free-standing HfO2 slab (parent phase: polar orthorhombic Pca21, orientation: (010), cation layers: 6), polar axis c, with 2 × (O added as a peroxide) on each face per 26 Å² cell / r2SCAN+rVV10 (remark: not checked against measurements) / polar displacement in the film's middle as a share of the bulk's (along the bulk's direction): 93 % / polar displacement of the cations relative to the anions in the film's middle (in-plane magnitude): 0.267 Å / polar displacement of the cations relative to the anions in the film's middle (out-of-plane magnitude): 0.004 Å